Computed values

| crystal | space group | method | result |
|---|---|---|---|
| Pd5GaSe | P4/mmm | r2SCAN | Pd–Se nearest-neighbor distance 2.57 angstrom; Pd–Ga nearest-neighbor distance 2.72 angstrom; nearest-neighbour Pd–Pd distance 2.72 angstrom |
| vacancy-ordered double perovskite Rb2TiCl6 | No. 225 | r2SCAN+rVV10 | Ti–Cl nearest-neighbor distance 2.35 angstrom; Rb–Cl nearest-neighbor distance 3.48 angstrom |
| Pd5GeBi | No. 123 | r2SCAN | Pd–Ge nearest-neighbor distance 2.50 angstrom; Pd–Bi nearest-neighbor distance 2.86 angstrom |
| Hf2MnGa3 | No. 194 | r2SCAN | nearest-neighbour Ga–Ga distance 2.56 angstrom; Mn–Ga nearest-neighbor distance 2.59 angstrom; Hf–Ga nearest-neighbor distance 2.98 angstrom |
| InSe | Pnnm | r2SCAN+rVV10 | In–Se nearest-neighbor distance 2.64 angstrom |
| ScPdCu | No. 107 | r2SCAN | Pd–Cu nearest-neighbor distance 2.74 angstrom; Sc–Pd nearest-neighbor distance 2.76 angstrom |
| AgCu5Cl12 | No. 2 | r2SCAN+rVV10 | Cu–Cl nearest-neighbor distance 2.25 angstrom; Ag–Cl nearest-neighbor distance 2.45 angstrom |
| Sr3Mg2Cu4 | No. 12 | r2SCAN | nearest-neighbour Cu–Cu distance 2.55 angstrom; Mg–Cu nearest-neighbor distance 2.61 angstrom; Sr–Cu nearest-neighbor distance 3.11 angstrom |
| Sc5Pd6Ag | No. 71 | r2SCAN | Sc–Pd nearest-neighbor distance 2.75 angstrom; Pd–Ag nearest-neighbor distance 2.94 angstrom |
| TlZnAsO4 | No. 4 | r2SCAN | As–O nearest-neighbor distance 1.69 angstrom; Zn–O nearest-neighbor distance 1.93 angstrom; Tl–O nearest-neighbor distance 2.69 angstrom |
| Cu3CoF8 | No. 1 | r2SCAN+U | Cu–F nearest-neighbor distance 1.82 angstrom; Co–F nearest-neighbor distance 1.94 angstrom |
| NbCoB2 | No. 62 | r2SCAN | nearest-neighbour B–B distance 1.80 angstrom; Co–B nearest-neighbor distance 2.04 angstrom; Nb–B nearest-neighbor distance 2.41 angstrom |
| Ca2Pd6GeB | No. 166 | r2SCAN | Pd–B nearest-neighbor distance 2.07 angstrom; Pd–Ge nearest-neighbor distance 2.50 angstrom; Ca–Pd nearest-neighbor distance 3.03 angstrom |
| Y2RhPd | No. 123 | r2SCAN | Y–Rh nearest-neighbor distance 2.97 angstrom; Y–Pd nearest-neighbor distance 3.02 angstrom |
| CsGaCr2O8 | No. 12 | r2SCAN | Cr–O nearest-neighbor distance 1.60 angstrom; Ga–O nearest-neighbor distance 1.96 angstrom; Cs–O nearest-neighbor distance 3.15 angstrom |
| Y4Ga5Ge2 | P2/m | r2SCAN | nearest-neighbour Ge–Ge distance 2.43 angstrom; Ga–Ge nearest-neighbor distance 2.50 angstrom; nearest-neighbour Ga–Ga distance 2.60 angstrom; Y–Ge nearest-neighbor distance 2.98 angstrom; Y–Ga nearest-neighbor distance 3.00 angstrom |
| La2PdSn4 | No. 38 | r2SCAN | Pd–Sn nearest-neighbor distance 2.61 angstrom; nearest-neighbour Sn–Sn distance 2.90 angstrom; La–Sn nearest-neighbor distance 3.35 angstrom |
| CaFe2O2(AsO4)2 | No. 12 | r2SCAN+U | As–O nearest-neighbor distance 1.64 angstrom; Fe–O nearest-neighbor distance 1.81 angstrom; Ca–O nearest-neighbor distance 2.39 angstrom |
| Mg5InSn6 | No. 71 | r2SCAN | Mg–Sn nearest-neighbor distance 3.11 angstrom; Mg–In nearest-neighbor distance 3.23 angstrom |
| Ni4PdPt | Pmmm | r2SCAN | nearest-neighbour Ni–Ni distance 2.53 angstrom; Ni–Pd nearest-neighbor distance 2.56 angstrom; Ni–Pt nearest-neighbor distance 2.56 angstrom |
| hcp Au | No. 194 | r2SCAN | nearest-neighbour Au–Au distance 2.89 angstrom |
| K3TlNp2O9 | No. 164 | r2SCAN | Np–O nearest-neighbor distance 2.00 angstrom; Tl–O nearest-neighbor distance 2.25 angstrom; K–O nearest-neighbor distance 2.98 angstrom |
| SrMg2Ni2 | I4/mmm | r2SCAN | nearest-neighbour Ni–Ni distance 2.29 angstrom; Mg–Ni nearest-neighbor distance 2.69 angstrom; Sr–Ni nearest-neighbor distance 3.23 angstrom |
| C15 TiBe2 | - | r2SCAN | nearest-neighbour Be–Be distance 2.27 angstrom; Ti–Be nearest-neighbor distance 2.67 angstrom |